vanadium tungsten carbide VWC2 in P-6m2, hexagonal | DFT-PBE | formation energy per atom: -0.18 eV per atom
lutetium gallium oxide LuGaO3 in P63/mmc, hexagonal, -1.2% uniaxial strain along [1-100] | rSCAN | calculated direct band gap: 3.586 eV
Ag3Cu2NiSn2 in Amm2 | PET-OMat-S (machine-learned potential) (remark: without LO-TO splitting) | highest-frequency Γ mode without LO–TO splitting: 182 cm⁻¹
magnesium cadmium telluride MgCdTe2 in P3m1, trigonal, at 4 GPa | HSE06@PBE | calculated band gap: 2.42 eV